Computed values

Formula & Space group & Case & Functional & Result \\
\hline
Hf$_5$In & P4/mmm & Zr dopant on a Hf site ($\mathrm{Zr_{Hf}}$) (site 3 of 3), 1 in every 20 substituted & HSE & electronic density of states near the Fermi level (within about 0.4 eV) 0.761 states/eV per atom \\
WCoPt$_2$ & I4/mmm & - & EAM (force field) & V/N 14.6 Å^3/atom \\
(110) Pd$_2$AuSn$_4$ surface & C2/m & 11.2-Å-thick slab & SG4 & electronic density of states near the Fermi level (within about 0.2 eV) 0.418 states/eV per atom \\
Nb3C2 & R-3c & neutral H interstitial, 40-atom cell & r²SCAN & maximum host-atom displacement 0.035 Å \\